formula	case	theory	remark	change in the cell's outward dipole (after the step, with any gaseous product gone, from the surface before the step) [e Å]
Cl-terminated Si0.5Ge0.5(100)-(2×1) with one Cl per dimer atom	etch step (*Ge)2(*GeCl)SiCl + Cl2(g) → (*Ge)(*GeCl)SiCl2 + *GeCl (Cl2 breaking the Si-Ge back bond), at the Si that starts bonded to Cl at 2.04, Ge at 2.38, Ge at 2.39 and Ge at 2.46 Å, whose 2.39 Å bond breaks, 1.22 nm² cell	r2SCAN+rVV10	one random arrangement of the alloy	0.02
α-cristobalite SiO2(101) surface with 4.9 single silanols/nm²	etch step (*NH)SiF2(CH3) + HF(g) → *NH2 + SiF3(CH3)(g) (HF breaking the last Si-N back bond), 1.63 nm² cell	r2SCAN+rVV10	-	-0.09